r2SCAN with HSE06 band edges run on Be4Te3Se (space group P-4m2, #115), H interstitial defect (H_i), Δμ at the growth limit of lowest defect ΔHf finished: formation energy with Fermi level in mid gap = 1.90 eV
r2SCAN with HSE06 band edges run on HgP2 (space group Pna2_1, #33), vacancy on the P sublattice (V_P), 4a site at x = 0.01, y = 0.73, z = 0.15, growth conditions giving the lowest defect formation energy (remark: further charges may be stable) finished: formation energy with Fermi level in mid gap = 1.64 eV
r2SCAN with HSE06 band edges run on orthorhombic LaScO3 (space group Pnma, #62), Zr on the La site (Zr_La), Δμ at the growth limit of lowest defect ΔHf finished: formation energy with Fermi level in mid gap = -0.15 eV
r2SCAN with HSE06 band edges run on AgZn2GaO4 (space group I-42m, #121), antisite Ag on the Zn sublattice (Ag_Zn), μi fixed by the host's decomposition phases finished: formation energy with Fermi level in mid gap = 0.81 eV
r2SCAN with HSE06 band edges run on CuGa2AsS2 (space group I-4m2), C on As's site, in the growth that favours it most finished: formation energy with Fermi level in mid gap = 1.15 eV
r2SCAN with HSE06 band edges run on YGG (Y3Ga5O12), Si on the Ga site (Si_Ga), 24d site (0.38, 0, 0.25), growth conditions most favorable to the defect finished: formation energy with Fermi level in mid gap = -1.23 eV
r2SCAN+rVV10 with HSE06 band edges run on AsS (space group Pbcn), Br on S's site, site 8d at 0.13 0.12 0.45, in the growth that favours it most finished: formation energy with Fermi level in mid gap = 1.12 eV
r2SCAN+rVV10 with HSE06 band edges run on V2O5 (space group C2/m), O vacancy, site 4i at 0.15 0 0.48, in equilibrium with the phases into which the crystal would decompose (remark: further charges may be stable) finished: formation energy with Fermi level in mid gap = -0.72 eV
r2SCAN with HSE06 band edges run on AuAsOS (space group P2_1, #4), F on the O site (F_O), 2a site at x = 0.08, y = -0.08, z = 0.47, growth conditions giving the lowest defect formation energy finished: formation energy with Fermi level in mid gap = 1.09 eV
r2SCAN with HSE06 band edges run on YOF (space group Pnma, #62), Mg on the Y site (Mg_Y), Δμ at the growth limit of lowest defect ΔHf (remark: further charges may be stable) finished: formation energy with Fermi level in mid gap = 0.40 eV
r2SCAN with HSE06 band edges run on Ca2VO4Cl (space group Pbcm), Li on Ca's site, site 4d at 0.36 0.53 0.25, in the growth that favours it most (remark: further charges may be stable) finished: formation energy with Fermi level in mid gap = 0.91 eV
r2SCAN with HSE06 band edges run on GaPSeS3 (space group P1, #1), Mg on the Ga site (Mg_Ga), Δμ at the growth limit of lowest defect ΔHf (remark: further charges may be stable) finished: formation energy with Fermi level in mid gap = 0.63 eV
r2SCAN with HSE06 band edges run on Li8N2Se (space group I4_1md, #109), antisite Se on the N sublattice (Se_N), Δμ at the growth limit of lowest defect ΔHf finished: formation energy with Fermi level in mid gap = 1.22 eV
r2SCAN with HSE06 band edges run on CdGa4As4S (space group R3m, #160), In on the Cd site (In_Cd), Δμ at the growth limit of lowest defect ΔHf finished: formation energy with Fermi level in mid gap = 0.12 eV
r2SCAN+rVV10 with HSE06 band edges run on PrOBr (space group P4/nmm, #129), S on the Br site (S_Br), Δμ at the growth limit of lowest defect ΔHf finished: formation energy with Fermi level in mid gap = 0.35 eV
r2SCAN with HSE06 band edges run on Y3CuO6 (space group P-1), Cl on O's site, site 2i at 0.15 0.29 0.39, in equilibrium with the phases into which the crystal would decompose finished: formation energy with Fermi level in mid gap = 2.37 eV
r2SCAN+rVV10 with HSE06 band edges run on zinc-blende InSb (space group F-43m, #216), Fe interstitial defect (Fe_i), Δμ at the growth limit of lowest defect ΔHf (remark: further charges may be stable) finished: formation energy with Fermi level in mid gap = 2.07 eV
r2SCAN+rVV10 with HSE06 band edges run on CuHg2AlSe4 (space group I-4, #82), La on the Hg site (La_Hg), Wyckoff 2c, x = 0, y = 0.5, z = 0.25, in the chemical potential limit that most favors the defect finished: formation energy with Fermi level in mid gap = 1.16 eV
r2SCAN+rVV10 with HSE06 band edges run on SiAsTe3 (space group R-3, #148), H interstitial defect (H_i), Δμ at the growth limit of lowest defect ΔHf finished: formation energy with Fermi level in mid gap = 1.15 eV
r2SCAN with HSE06 band edges run on Ge3O4 (space group P4_2/mbc, #135), S on the O site (S_O), 8g site at (0.33, 0.83, 0.25), under growth conditions most favorable to the defect (remark: further charges may be stable) finished: formation energy with Fermi level in mid gap = 1.30 eV
r2SCAN+rVV10 with HSE06 band edges run on LaPS4 (space group I4_1/acd, #142), Zr on the La site (Zr_La), 8a site at x = 0, y = 0.25, z = 0.38, growth conditions giving the lowest defect formation energy finished: formation energy with Fermi level in mid gap = 0.89 eV
r2SCAN with HSE06 band edges run on Ag3AsS4 (space group Pmn2_1, #31), F on the S site (F_S), 2a site at x = 0, y = 0.1, z = 0.61, growth conditions giving the lowest defect formation energy (remark: further charges may be stable) finished: formation energy with Fermi level in mid gap = 1.00 eV
r2SCAN with HSE06 band edges run on Cu2HgGeSeS3 (space group Cm, #8), vacancy on the Hg sublattice (V_Hg), Δμ at the growth limit of lowest defect ΔHf finished: formation energy with Fermi level in mid gap = 1.18 eV
r2SCAN with HSE06 band edges run on Pb2ZrTiO6 (space group P4mm), Tl on Pb's site, in the growth that favours it most finished: formation energy with Fermi level in mid gap = 0.06 eV